Nb₇Au (P4/mmm, no. 123) by DFT-r2SCAN => Nb 4d PDOS at EF (states/eV/Nb atom) 0.81, Au 5d PDOS at EF (states/eV/Au atom) 0.18
AgGa₅Al₂ (P1, no. 1) by DFT-r2SCAN => Ag 4d PDOS at EF (states/eV/Ag atom) 0.071, Ga 4s PDOS at EF (states/eV/Ga atom) 0.10, Ga 4p PDOS at EF (states/eV/Ga atom) 0.26, Al 3p PDOS at EF (states/eV/Al atom) 0.21